Calculated properties

- orthorhombic TiSiO4 (titanium orthosilicate) [Cmmm]: PBEsol transverse sound velocity vt of the polycrystalline aggregate 5.930 km/s, Debye temperature from elastic constants 939.2 K
- monoclinic C2GeO6 [C2]: PBE transverse sound velocity vt of the polycrystalline aggregate 4.430 km/s, Debye temperature from elastic constants 696.4 K
- tetragonal ordered Ga0.5Al0.5Sb0.25As0.75 [P-4m2]: PBEsol transverse sound velocity vt of the polycrystalline aggregate 2.841 km/s, Debye temperature from elastic constants 324.4 K
- trigonal AlGaInP3 [P3m1]: PBEsol transverse sound velocity vt of the polycrystalline aggregate 3.305 km/s, Debye temperature from elastic constants 391.4 K